| formula | functional | remark | result |
|---|---|---|---|
| spinel MgSc₂S₄(110)/tetragonal CdZnTe₂(100) [zincblende (110)] heterojunction | r2SCAN+rVV10 with HSE06 band edges | - | valence offset (film less substrate) -1.62 eV; conduction offset (film less substrate) -0.537 eV |
| LaScO₃(100) covered by Rh(111) | r2SCAN+rVV10 | - | spacing 1.75 Å |
| I-4 Cu2ZnGeTe4(001) on Fm-3m GeTe(100) | r2SCAN+rVV10 | - | work of separation 0.656 J/m²; shortest distance across 2.71 Å |
| amorphous Sr0.7Si0.3O1.3 on 4H-SiC | r²SCAN | a learned potential made the glass | insulator density 3.90 g/cm³; insulator's optical permittivity 2.83 |
| P-6m2 MoC(10-10) on P-3m1 La2O3(0001) | r2SCAN+rVV10 with HSE06 band edges | this method failed a lab check: a barrier's change between two metals on one substrate | electron barrier 1.76 eV; hole barrier 3.52 eV |
| cubic CdTe(110)/orthorhombic Ag₂BaSnS₄(001) junction | r2SCAN+rVV10 | - | work of separation 0.319 J/m²; shortest distance across 2.70 Å; interface dipole -0.0219 eV |
| orthorhombic Ba₂ZnAs₂(110)/tetragonal CuGaSe₂(101) heterojunction | r2SCAN+rVV10 with HSE06 band edges | - | valence offset (film less substrate) 1.10 eV; conduction offset (film less substrate) 0.849 eV |
| cubic C(100)/tetragonal Ba₃SiO₅(001) junction | r2SCAN+rVV10 | - | work of separation 1.23 J/m²; shortest distance across 1.38 Å; interface dipole 4.32 eV |